DFT results

NbSi2O6 (space group #21) | DFT-PBE (remark: without LO-TO splitting) | ω_max(Γ) 1093 cm^-1